Simulation summary

compound	symmetry	system	theory	remark	result
TaSiC2	P63mc	Sb substituting for Ta, 25% Sb	PBEsol	-	DOS within ~0.4 eV of EF 0.256 states/eV per atom
SnZrSe4	P-3m1, #164	Ga_{Sn} defect, substituted fraction x = 1/4	vdW-DF	doubtful: the moment doesn't fit the electron count, so bands are partly filled on this k-mesh	calculated width of the largest electronic gap close to EF 0.245 eV; calculated ε(lowest unoccupied) − ε(highest occupied) 0.000 eV
niobium monocarbide (NbC)	P63/mmc, #194	(10-10) face, 5.4 Å thin film	PBEsol	-	average nearest-neighbor distance 2.134 Å; geometric slab thickness excluding atomic radii 3.841 Å; minimum nearest-neighbour distance 2.119 Å
AgLi3	Fm-3m, #225	H_{i}⁰ defect, supercell size: 32 atoms	PBE+D3(BJ)	-	DOS within ~0.4 eV of EF 0.345 states/eV per atom
InSc5N6	C2/m, #12	-	r2SCAN	-	atomic volume 11.7 Å^3/atom
BiCaS2F	-	two-dimensional (2D) nanosheet	LDA	-	electron affinity χ 4.61 eV
ZrSeTe	P3m1, #156	two-dimensional (2D) nanosheet, 3-layer	PBE+SOC	-	DOS within ~0.2 eV of EF 0.267 states/eV per atom
β-iron monoboride (001)	Pnma, #62	6.0 Å thin film	PBE	-	net spin moment 0.91 μB/atom
copper (Cu)	-	Al_{Cu} defect, substituted fraction x = 1/27	PBEsol	-	substitutional energy -0.62 eV
ordered GaP0.8As0.2 (010)	Cm, #8	3.9 Å thin film	PBE	-	electron affinity χ 3.67 eV
InScSb4Se8Br2	-	two-dimensional (2D) nanosheet	PBEsol	-	electron affinity χ 4.29 eV
molybdenum (Mo)	-	(111) face, 7.2 Å thin film	PBEsol	-	DOS within ~0.2 eV of EF 0.941 states/eV per atom
Ca3ZnCu2O6	P2/m	neutral H interstitial, 24-atom cell	optB86b-vdW	doubtful	DOS within ~0.4 eV of EF 0.161 states/eV per atom
NbTiGe2	Amm2, #38	Ag_{Ti} defect, 11.1% Ag doping	r2SCAN	-	DOS within ~0.4 eV of EF 0.560 states/eV per atom
ZnLi (110)	Pm-3m, #221	8.6 Å thin film	PBE+D3(BJ)	-	workfunction 3.23 eV
ZnPdSrSi2	I-4m2, #119	-	PBE	-	cell length a 4.265 Å; length of lattice vector c 10.35 Å